First-principles data

At the DFT-r2SCAN level, Ti2C in R-3m (no spin) shows a volume of 13 Å³ per atom.
At the r2SCAN+rVV10 level, the point defect Vac_Tl^0 in TlEr3Te2 in Immm (remark: 4f moments left out) shows a change of the net moment by a vacancy of 0.00 μB.
At the DFT-PBEsol level, the Zr5CuIn3 (21-30) surface in P-62m shows a surface energy of 1.8 J/m².
At the r2SCAN+rVV10 level, Sb3Te2S2 in C2/m shows a formation energy of -0.1 eV per atom.
According to DFT-r2SCAN, the La16SnSi11 (112) surface in P-4 has a surface energy of 1.0 J/m².
At the r2SCAN+rVV10 level, HgZnS2 in R3m shows a net magnetic moment of 0.0 μB per atom.
According to optB86b-vdW, PbS3 in P21/m has a theoretical band gap of 0.1 eV.
According to r2SCAN+rVV10, Tb2Pt6Al in C2/m has a volume of 18 Å³ per atom.
At the DFT-r2SCAN level, the LiPd7 (110) surface in Fm-3m shows a surface energy of 1.7 J/m².
At the DFT-r2SCAN level, CdGa4P4S in R3m shows a net magnetic moment of 0.0 μB per atom.
According to DFT-r2SCAN, the point defect Vac_O^0 in Ba4SrSn5O15 in P4/mmm has a change of the net moment by a vacancy of 0.00 μB.
According to RPBE, the BaThPd2P2 (0001) surface in P-3m1 has an adsorption energy of H by RPBE of -0.35 eV.
According to DFT-r2SCAN, the Ca2LaGeN (101) surface in P4/mmm has a surface energy of 0.9 J/m².
At the DFT-r2SCAN level, the point defect Vac_In^0 in Zr7In3N2 in Cmmm (indium chemical potential at its upper limit) shows a formation energy of 3.1 eV.
At the DFT-r2SCAN level, TiRh2Be in Fm-3m shows a net magnetic moment of 0.0 μB per atom.
At the DFT-PBEsol level, TiRhSn in F-43m shows a shear modulus of 25 GPa and a Young's modulus of 71 GPa.